Computed values

Q: What does LDA give for a germanium-on-carbon substitution in Hf4SiC2 (space group P2_1/m, #11) (1/8 substitution)?
A: The electronic DOS in a window of about ±0.4 eV centered on the Fermi energy is 0.431 states/eV per atom.

Q: What does LDA (VWN) give for MnPd3Pt2 (space group C2) (remark: not the ground state)?
A: The electronic DOS in a window of about ±0.4 eV centered on the Fermi energy is 1.135 states/eV per atom, the spin polarisation in the vicinity of the Fermi level is 23.36 % and the maximum spin magnetic moment on a single atom is 3.842 μ_B.

Task: estimate the BLYP result for Pd3HfSc2Ge3 (space group Amm2, #38).
Answer: electronic DOS in a window of about ±0.4 eV centered on the Fermi energy 0.555 states/eV per atom

Q: What does r2SCAN+SOC give for CdSn2S3 (space group I4/mmm, #139)?
A: The electronic DOS in a window of about ±0.4 eV centered on the Fermi energy is 0.059 states/eV per atom.

Q: What does HSE03 give for an antimony-on-tin substitution (site 2 of 2) in Sn2Cu5Ag (space group Pmm2, #25) (Sb doping level: 25%)?
A: The electronic DOS in a window of about ±0.4 eV centered on the Fermi energy is 0.201 states/eV per atom.

Q: What does r²SCAN give for Ni4Sc3Ge2Si2 (space group Immm, #71)?
A: The electronic DOS in a window of about ±0.4 eV centered on the Fermi energy is 0.476 states/eV per atom.

Q: What does GGA-PBEsol give for Ti6PdAu (space group Pm-3)?
A: The electronic DOS in a window of about ±0.4 eV centered on the Fermi energy is 1.200 states/eV per atom.

Task: estimate the GGA-PBEsol result for an aluminum-on-silicon substitution in 1T-silicon ditelluride (Al doping level: 11.1%) (remark: doubtful).
Answer: electronic DOS in a window of about ±0.4 eV centered on the Fermi energy 0.416 states/eV per atom

Q: What does optB88-vdW give for an iridium-on-ruthenium substitution in Pd3RuSc4 (space group P4/mmm, #123) (1/4 substitution)?
A: The electronic DOS in a window of about ±0.4 eV centered on the Fermi energy is 0.583 states/eV per atom.

Task: estimate the r²SCAN result for W substituting for Mo in UMoC2 (space group Pnma) (25% W).
Answer: electronic DOS in a window of about ±0.4 eV centered on the Fermi energy 0.936 states/eV per atom

Q: What does TM give for a neutral tantalum-site vacancy (9-fold site) in Ta5B2P (space group Fmmm, #69) (supercell of 32 atoms)?
A: The electronic DOS in a window of about ±0.4 eV centered on the Fermi energy is 0.319 states/eV per atom.

Task: estimate the HSE result for a neutral Mn vacancy in Hf3MnIr2 (space group P4/mmm) (24-atom cell).
Answer: electronic DOS in a window of about ±0.4 eV centered on the Fermi energy 0.348 states/eV per atom

Q: What does HSE give for ordered TaAs1.5P0.5 (space group C2/m, #12)?
A: The electronic DOS in a window of about ±0.4 eV centered on the Fermi energy is 0.079 states/eV per atom.

Task: estimate the r²SCAN result for Ga2Cu2ScCa (space group P-3m1, #164).
Answer: electronic DOS in a window of about ±0.4 eV centered on the Fermi energy 0.460 states/eV per atom

Q: What does LDA give for a hydrogen-on-oxygen substitution (next to 2 Ta) in Ta2ScBa3O9 (space group P-3m1, #164) (1/18 substitution)?
A: The electronic DOS in a window of about ±0.4 eV centered on the Fermi energy is 0.280 states/eV per atom.

Q: What does GGA-PBEsol give for WNi6Cu5 (space group Cmmm) (remark: doubtful: the average over energy may be far from the value at the Fermi level itself, and can even change the other way)?
A: The electronic DOS in a window of about ±0.4 eV centered on the Fermi energy is 0.648 states/eV per atom.

Task: estimate the GGA-PBEsol result for ordered CaPd2Ge1.5Si0.5 (space group P-4m2, #115).
Answer: electronic DOS in a window of about ±0.4 eV centered on the Fermi energy 0.459 states/eV per atom

Task: estimate the r2SCAN+SOC result for an antimony-on-silicon substitution in CuAg2SiS4 (space group I-4, #82) (1/4 substitution).
Answer: electronic DOS in a window of about ±0.4 eV centered on the Fermi energy 0.540 states/eV per atom

Q: What does GGA-PBEsol give for a neutral nickel-site vacancy (site 4 of 5) in Ni8PdFeMn2 (space group Amm2, #38) (supercell of 24 atoms)?
A: The electronic DOS in a window of about ±0.4 eV centered on the Fermi energy is 1.022 states/eV per atom, the spin polarisation in the vicinity of the Fermi level is -4.99 %, the total magnetization of the cell is 28.27 μ_B and the maximum spin magnetic moment on a single atom is 3.317 μ_B.

Q: What does GGA-PBEsol give for Nb2Y5O12 (space group C2/m, #12)?
A: The electronic DOS in a window of about ±0.4 eV centered on the Fermi energy is 0.076 states/eV per atom.

Q: What does LDA give for Ru6CaP4 (space group P-6m2, #187) (remark: doubtful: the average over energy may be far from the value at the Fermi level itself, and can even change the other way)?
A: The electronic DOS in a window of about ±0.4 eV centered on the Fermi energy is 0.604 states/eV per atom.

Task: estimate the rev-vdW-DF2 result for V substituting for Nb (site 1 of 3) in Nb3MoAl2C2 (space group P3m1) (1 in 12).
Answer: electronic DOS in a window of about ±0.4 eV centered on the Fermi energy 0.421 states/eV per atom

Task: estimate the r²SCAN result for Sc8RuCu2 (space group P-1).
Answer: electronic DOS in a window of about ±0.4 eV centered on the Fermi energy 0.718 states/eV per atom

Q: What does GGA-PBEsol give for a palladium-on-silver substitution in Ga2AgAu4La (space group R-3m, #166) (1/4 substitution)?
A: The electronic DOS in a window of about ±0.4 eV centered on the Fermi energy is 0.375 states/eV per atom.

Q: What does LDA give for VRh6Al (space group P4/mmm)?
A: The electronic DOS in a window of about ±0.4 eV centered on the Fermi energy is 0.852 states/eV per atom.

Q: What does HSE12s give for CaMg3Al8 (space group P3m1)?
A: The electronic DOS in a window of about ±0.4 eV centered on the Fermi energy is 0.384 states/eV per atom.

Task: estimate the r²SCAN result for NiYP2 (space group I-4m2, #119).
Answer: electronic DOS in a window of about ±0.4 eV centered on the Fermi energy 0.322 states/eV per atom

Q: What does r2SCAN+D3(BJ) give for Ti3Pd2Al2 (space group R-3m)?
A: The electronic DOS in a window of about ±0.4 eV centered on the Fermi energy is 0.520 states/eV per atom, the spin polarisation in the vicinity of the Fermi level is 24.97 % and the maximum spin magnetic moment on a single atom is 1.290 μ_B.

Q: What does GGA-PBEsol give for a tin-on-ruthenium substitution in CuRuO4 (space group Pnc2, #30) (1/4 substitution) (remark: doubtful: a missing or small moment may come from starting with too little spin, or none)?
A: The electronic DOS in a window of about ±0.4 eV centered on the Fermi energy is 0.585 states/eV per atom.

Task: estimate the HISS result for Pd4Zr3P4 (space group Immm, #71).
Answer: electronic DOS in a window of about ±0.4 eV centered on the Fermi energy 0.234 states/eV per atom

Task: estimate the r2SCAN+D3(BJ)-ATM result for neutral interstitial oxygen in Hf5C4N (space group C2/m, #12) (supercell of 30 atoms).
Answer: electronic DOS in a window of about ±0.4 eV centered on the Fermi energy 0.147 states/eV per atom

Q: What does r²SCAN give for a neutral Ga-on-Fe antisite in YFe2Ga2C (space group P4/mmm) (24-atom cell) (remark: doubtful: a missing or small moment may come from starting with too little spin, or none)?
A: The electronic DOS in a window of about ±0.4 eV centered on the Fermi energy is 0.516 states/eV per atom.